First-principles data

YCu$_{2}$GeAs (I4mm, tetragonal)
functional: HSE06
calculated energy band gap: 0.00 eV

SrAuAs (P-6m2, hexagonal)
functional: PBEsol
formation energy from the elements: -0.93 eV per atom

Hg3Zn5S5Se3 (P3m1), +2.4% biaxial strain in the (0001) plane
functional: PET-OMAD-S (machine-learned potential)
volume per atom: 23.2 Å3/atom

Ta2MoN3 (R32)
functional: AM05
formation energy from the elements: -0.98 eV per atom

B2 CoGa (Pm-3m)
functional: PBEsol
room-temperature resistivity: 7.2 μΩ-cm

MgCuGaSe$_{3}$ (Cm, monoclinic)
functional: PBEsol
formation energy from the elements: -0.68 eV per atom

KAgO (P4/nmm, tetragonal)
functional: mBJ
m$_{e}$*: 0.54 m_e

Na4BaP2 (R-3m)
functional: r2SCAN
remark: without LO-TO splitting
highest phonon wavenumber at q = 0 (without LO–TO splitting): 250 cm^-1